DFT results

Task: estimate the DFT (LDA) result for a Na_{Sr} center (site 2 of 2) in Sr4RuGaO8 (Cmmm) (dopant: Na, 12.5%) (remark: not the ground state).
Answer: total spin magnetic moment of the cell 5 μB and maximum local spin moment 1.138 μB